β-Ga2O3 in C2/m, S on O's site next to Zn on Ga's site by PBE0 (remark: S_O(+4) may not be converged; the host may rearrange around S_O(+4)) => Eb (energy released on pairing) for (S(O)-Zn(Ga))³⁺ from S(O)⁴⁺ + Zn(Ga)⁻ 2.20 eV
hafnium silicate (HfSiO₄) in I4₁/amd, complex of a Si-on-Hf antisite and a vacant O site (SiHf–VO) by hybrid DFT (HSE06) => metastable trap level Et − Ev (2+/+) 3.87 eV, metastable trap depth Ec − Et (2+/+) 3.37 eV, metastable trap level Et − Ev (+/0) 3.68 eV, metastable trap depth Ec − Et (+/0) 3.56 eV
InAlSb₂ in R3m, O at the Sb position (OSb), position 3a, x/a = 0, y/b = 0, z/c = 0.62 by hybrid DFT (HSE06) => trap level Et − Ev (+/-) 0.34 eV, trap depth Ec − Et (+/-) 0.82 eV
alpha-alumina in R-3c, complex of F at the O position and Zn at the Al position (FO–ZnAl) by PBE0 => Eb (energy released on pairing) for (F(O)-Zn(Al))⁺ from F(O)⁺ + Zn(Al)⁰ 0.41 eV, Eb (energy released on pairing) for (F(O)-Zn(Al))⁰ from F(O)⁺ + Zn(Al)⁻ 0.85 eV, Eb (energy released on pairing) for (F(O)-Zn(Al))²⁻ from F(O)⁻ + Zn(Al)⁻ 0.89 eV
TiVN2 in P4/mmm, dilute Te solute by DFT (r2SCAN) (remark: it replaces V) => solution energy E_sol at solute saturation 6.85 eV, ΔV on adding the solute 11.4 Å³ per solute atom
Zr₅TiZn₄(100) surface in P4/mmm, terminated by 5 Zr over TiZn₄ by DFT (r2SCAN) => vacuum work function 3.8 eV
niningerite (magnesium sulfide), Cu at the Mg position (CuMg) by hybrid DFT (HSE06) => trap level Et − Ev (+/0) 0.27 eV, trap depth Ec − Et (+/0) 3.54 eV, trap level Et − Ev (0/-) 1.41 eV, trap depth Ec − Et (0/-) 2.39 eV
CsNa2Si17 in Fd-3m, (111) surface, ending in CsSi6 over 3 Si by DFT (r2SCAN) => vacuum work function 3.9 eV
AgAlSeS in Cc, vacant S site (VS) by hybrid DFT (HSE06) => trap level Et − Ev (2+/0) 0.90 eV, trap depth Ec − Et (2+/0) 1.78 eV, trap level Et − Ev (0/-) 2.34 eV, trap depth Ec − Et (0/-) 0.34 eV
Sr3WN4 in Pmn21, W on N's site, site 4b at 0.2 0.69 0.55 by r²SCAN with HSE06 band edges (remark: further charges may be stable) => unpaired-electron count n_unp at a net charge of +2 1, unpaired-electron count n_unp at a net charge of 0 1, unpaired-electron count n_unp at a net charge of -2 1
In₂AlAs₃ in I-4m2, Si at the Al position (SiAl) by hybrid DFT (HSE06) => trap level Et − Ev (+/0) 1.12 eV, trap depth Ec − Et (+/0) 0.00 eV
BaCuScTe2Se in Cmcm, Cr on Sc's site by r²SCAN+rVV10 with HSE06 band edges => emission bandwidth at room temperature for hole capture by a center of charge -1 0.32 eV
monoclinic hafnium oxide in P2₁/c, complex of S at the O position and N in an interstitial position (S(O)–Nᵢ) by hybrid DFT (HSE06) (remark: S_O–N_i(+3) can rearrange into a lower defect; S_O–N_i(+1) can rearrange into a lower defect; S_O–N_i can rearrange into a lower defect; a level of S_O–N_i may be missing) => trap level Et − Ev (3+/+) 1.90 eV, trap depth Ec − Et (3+/+) 3.79 eV
spinel tin nitride in Fd-3m, vacant N site (VN) by DD-RSH-CAM => trap level Et − Ev (3+/2+) 0.80 eV, trap depth Ec − Et (3+/2+) 0.86 eV, trap level Et − Ev (2+/+) 0.86 eV, trap depth Ec − Et (2+/+) 0.80 eV, trap level Et − Ev (+/0) 1.66 eV, trap depth Ec − Et (+/0) 0.00 eV
manganese aluminum (MnAl) in Pmma, (001) surface, terminated by Mn over 2 Al by DFT (r2SCAN) => vacuum work function 4.4 eV
ScNiSn(11-21) surface in P-62m, terminated by Ni over Sn and, on the other side, terminated by 2 Ni over 2 Sc by DFT (r2SCAN) => surface energy γ̄ (mean of top and bottom surfaces) 1.21 J/m2, average isotropic surface stress (positive = tensile) 1.4 N/m
LuTaO4 in I41/a, Ta on Lu's site by hybrid DFT (HSE06) (remark: further charges may be stable) => trap level Et − Ev (2+/+) 4.40 eV, trap depth Ec − Et (2+/+) 1.61 eV, trap level Et − Ev (+/0) 5.28 eV, trap depth Ec − Et (+/0) 0.73 eV
TlTaS3 in Pnma, F on S's site, site 4c at 0.25 0.25 0.79 by hybrid DFT (HSE06) => trap level Et − Ev (+/0) 1.09 eV, trap depth Ec − Et (+/0) 0.00 eV
CuTi2O2(PO4)2 in P21/c, (100) surface, ending in half a plane of Cu over O, from the bulk band edges by DFT (r2SCAN) => E_vac − E_CBM 5.8 eV
Ba₂NiO₄ in I4/mmm by DFT (r2SCAN) => ΔHf -2.1 eV/atom
TmCr₄Al₈(110) surface in I4/mmm, terminated by a half layer of Cr over 2 Al by DFT (r2SCAN) => shift of the outer Cr atoms toward the vacuum, relative to the slab midplane -0.10 Å
Ba₂GeTe₂Se₂(10-4) surface in P2₁/m, terminated by Ba₀.₅Te₀.₅ (out of Ba₂GeTe₂Se₂) over a half layer of Ba₂GeTe₂Se₂, Ba₁.₅GeTe₁.₅Se₂ (out of Ba₂GeTe₂Se₂) and Ba₂GeTe₂Se₂ by r²SCAN+rVV10 => shift of the outer Te atoms toward the vacuum, relative to the slab midplane 0.06 Å, shift of the outer Ba atoms toward the vacuum, relative to the slab midplane -0.32 Å
orthorhombic-I ZrO2 in Pbca, (121) surface, ending in O over 4 O by DFT (r2SCAN) => specific surface energy 1.3 J/m2 [measured: ZrO2 (amorphous): mean surface energy 0.7 J/m² (surface enthalpy, derived from calorimetric data)]
BaPd2Sb2 in I4/mmm, (101) surface, ending in half a plane of Ba over Pd by r²SCAN+rVV10 => shift of the outer Ba atoms toward the vacuum, relative to the slab midplane -0.21 Å